{"compound": "θ-TaN", "system": "+2.25% uniaxial strain along [1-100]", "method": "r²SCAN", "DOS within ~0.2 eV of EF [states/eV per atom]": 0.022, "E(ε) − E(0) [meV atom⁻¹]": 9.841, "uniaxial stress (tension positive) [GPa]": 12.97}
{"compound": "TiTaC2", "space_group": "P-4m2", "system": "on the lattice of TaSiC2", "method": "GGA-PBEsol", "DOS within ~0.2 eV of EF [states/eV per atom]": 0.340, "⟨vF⟩ [10⁵ m/s]": 5.624, "direction-averaged Drude plasma frequency [eV]": 4.991, "intraband plasma frequency ωp (E ∥ ab) [eV]": 5.104, "unscreened plasma frequency along c [eV]": 4.757, "direction-averaged resistivity scaling figure of merit (ρ0λ) [10⁻¹⁶ Ω m²]": 11.89}